Simulation summary

Within HSE06 ΔSCF on r2SCAN geometries, an In atom (with a share of the trapped electrons; neighbours O at 2.07, 2.21, 2.29 and 2.32 Å; nearest metal Zn at 2.80 Å; 1.55 Å from the defect) at an O vacancy (charge 0; the missing O was bonded to 2 In and 2 Zn; nearest metals In at 1.6 Å, In at 1.9 Å, Zn at 2.4 Å, Zn at 3.1 Å and Ga at 3.6 Å) in amorphous InGaZnO$_{4}$ with a low mass density of 5.53 g cm⁻³ (remark: not checked against measurements; a learned potential made the glass) is found to have an In 3d XPS binding energy shift vs. the mean over In atoms in the defect-free film of -0.57 eV.